Simulation summary

| formula | system | theory | remark | initial-state ΔBE(In 1s) vs. the In mean in the defect-free film [eV] | change in the atom's initial-state In 1s binding energy on introducing the defect [eV] |
|---|---|---|---|---|---|
| amorphous InGaZnO4 | In atom (bonded to 6 O; 3.85 Å from the defect) at an O vacancy (charge 0; the missing O was bonded to 2 Ga and 1 Zn; nearest metals Ga at 1.6 Å, Ga at 1.6 Å, Zn at 2.0 Å, Zn at 3.8 Å and In at 3.8 Å) | r²SCAN | not checked against measurements; a learned potential made the glass; with the core hole its sign may differ | -0.17 | 0.00 |
| amorphous In-Ga-Zn oxide (In:Ga:Zn = 5:1:3) | In atom (bonded to 6 O; 2.55 Å from the defect) at interstitial H (charge -1; as a hydroxyl; nearest metals Ga at 2.4 Å, Ga at 2.5 Å, In at 2.6 Å, Zn at 3.0 Å and In at 3.1 Å) | r²SCAN | not checked against measurements; a learned potential made the glass; it may ionize in a larger cell; metals trap two of the electrons, and in HSE06 such forms are almost never as stable as charge +1; includes a lasting rearrangement of the glass; without the cell's charged background, about 0.2 eV higher per unit of positive charge; with the core hole its sign may differ | -0.13 | -0.06 |
| amorphous multicomponent oxide with In, Ga and Zn cations in a mole ratio of 2:2:1 | In atom (neighbours O at 2.17, 2.19, 2.22, 2.24, 2.24 and 2.25 Å; nearest metal Ga at 2.93 Å; 2.3 Å from the defect) at interstitial H (charge +1; as a hydroxyl; nearest metals In at 2.3 Å, Ga at 2.6 Å, In at 2.6 Å, In at 2.7 Å and Ga at 2.9 Å) | r²SCAN | not checked against measurements; a learned potential made the glass; without the cell's charged background, about 0.2 eV higher per unit of positive charge; with the core hole its sign may differ | 0.40 | 0.26 |
| amorphous multicomponent oxide with In, Ga and Zn cations in a mole ratio of 4:1:1 | In atom (bonded to 6 O; 3.54 Å from the defect) at interstitial H (charge +1; as a hydroxyl; nearest metals In at 2.4 Å, In at 2.8 Å, In at 2.8 Å, In at 2.9 Å and Ga at 3.0 Å) | r²SCAN | not checked against measurements; a learned potential made the glass; without the cell's charged background, about 0.2 eV higher per unit of positive charge; with the core hole its sign may differ | 0.01 | 0.16 |
| amorphous multicomponent oxide with In, Ga and Zn cations in a mole ratio of 2:1:1 | In atom (with a share of the trapped electrons; neighbours O at 2.16, 2.17 and 2.38 Å; nearest metal Zn at 2.71 Å; 5.19 Å from the defect) at interstitial H (charge -1; as a hydroxyl; nearest metals In at 2.5 Å, In at 2.7 Å, Zn at 2.8 Å, Zn at 2.8 Å and In at 2.9 Å) | r²SCAN | not checked against measurements; a learned potential made the glass; the structure isn't a minimum in HSE06; metals trap two of the electrons, and in HSE06 such forms are almost never as stable as charge +1; includes a lasting rearrangement of the glass; without the cell's charged background, about 0.2 eV higher per unit of positive charge; with the core hole its sign may differ | 0.24 | 0.60 |
| amorphous multicomponent oxide with In, Ga and Zn cations in a mole ratio of 2:1:3 | In atom (bonded to 5 O; to 6 O without the defect; 2.45 Å from the defect) at an O vacancy (charge 0; the missing O was bonded to 2 In, 1 Ga and 1 Zn; nearest metals Ga at 1.7 Å, In at 2.1 Å, In at 2.4 Å, Zn at 2.7 Å and Zn at 2.9 Å) | r²SCAN | not checked against measurements; a learned potential made the glass; it may ionize in a larger cell; with the core hole its sign may differ | 0.37 | 0.36 |
| amorphous In-Ga-O with In:Ga = 3:1 | In atom (bonded to 4 O; to 5 O without the defect; 3.57 Å from the defect) at an O vacancy holding one H (charge -1; as H on metal; the missing O was bonded to 3 In and 1 Ga; nearest metals In at 2.0 Å, Ga at 2.1 Å, In at 2.5 Å, In at 3.3 Å and In at 3.6 Å) | r²SCAN | not checked against measurements; a learned potential made the glass; it may ionize in a larger cell; metals trap two of the electrons, and in HSE06 such forms are almost never as stable as charge +1; includes a lasting rearrangement of the glass; without the cell's charged background, about 0.2 eV higher per unit of positive charge; with the core hole its sign may differ | 0.09 | 0.06 |
| amorphous In₂O₃ | In atom (bonded to 6 O and 1 H; to 6 O without the defect; 2.03 Å from the defect) at interstitial H (charge -1; as H on metal; nearest metals In at 1.9 Å, In at 2.0 Å, In at 2.9 Å, In at 3.0 Å and In at 3.2 Å) | r²SCAN | not checked against measurements; a learned potential made the glass; usually not the lowest form at this charge; without the cell's charged background, about 0.2 eV higher per unit of positive charge; with the core hole its sign may differ | 0.17 | 0.11 |
| amorphous In-Zn-O with In:Zn = 1:1 | In atom (neighbours O at 2.14, 2.17, 2.25, 2.32 and 2.41 Å; H at 1.81 Å; nearest metal Zn at 3.06 Å; 1.81 Å from the defect) at an O vacancy holding two H (charge 0; as two H on metals; the missing O was bonded to 4 In; nearest metals In at 2.1 Å, In at 2.2 Å, In at 2.2 Å, In at 2.3 Å and Zn at 3.5 Å) | r²SCAN | not checked against measurements; a learned potential made the glass; with the core hole its sign may differ | 0.11 | -0.09 |
| amorphous In-Ga-O with In:Ga = 2:1 | In atom (neighbours O at 2.07, 2.08, 2.19, 2.20 and 2.24 Å; nearest metal Ga at 3.28 Å; 2.59 Å from the defect) at an O vacancy (charge +2; the missing O was bonded to 2 In and 1 Ga; nearest metals Ga at 1.8 Å, In at 2.5 Å, In at 2.6 Å, In at 2.9 Å and In at 3.4 Å) | r²SCAN | not checked against measurements; a learned potential made the glass; includes a lasting rearrangement of the glass; without the cell's charged background, about 0.2 eV higher per unit of positive charge; with the core hole its sign may differ | 0.50 | 0.53 |